MoPt2-type Ni2V by r2SCAN → near-Fermi-level density of states (DOS, window half-width ≈ 0.4 eV) 0.812 states/eV per atom, isotropic shear modulus μ (Hill approximation) 94.55 GPa, VRH Young's modulus 250.1 GPa, Poisson's ratio (Voigt–Reuss–Hill average) 0.322, isotropic aggregate V_P 6.556 km s⁻¹, polycrystalline transverse sound velocity 3.356 km s⁻¹
Ir2VTa (No. 123), (1,1) superlattice by PBEsol → volume 14.5 Å3/atom